Simulation summary

Lu2Al2GaN5 [R-3m], uniaxial strain ∥ [1-100]: -3.6%, transverse dimensions constant; PBE0; computed lowest direct bandgap 3.498 eV